DFT results

We ran HISS on Fe2Rh in Fd-3m and found that its D(E) averaged from about 0.2 eV below to about 0.2 eV above EF is 0.288 states/eV per atom, its spin polarization near EF is -29.15 % and its maximum spin magnetic moment on a single atom is 3.214 μB. When LaGaAl3 in I4mm is calculated with PBEsol, the ρ(300 K) is 18.4 μΩ-cm. When Ba6SrCa2Zn3 in Cmm2 is calculated with PET-MAD-S 1.6 (machine-learned potential), the mean atomic volume is 43.1 Å³ per atom. When K2BaSnI6 in R3 (-1.6% uniaxial strain along [11-20]) is calculated with MACE-MPA-0 (machine-learned potential), the lowest zone-center optical phonon frequency (negative if imaginary) is 27.10 cm^-1.